Simulation summary

When the (010) orthorhombic distrontium cerium oxide surface (Pbam, No. 55) is calculated with r2SCAN, the surface formation energy is 0.97 J/m².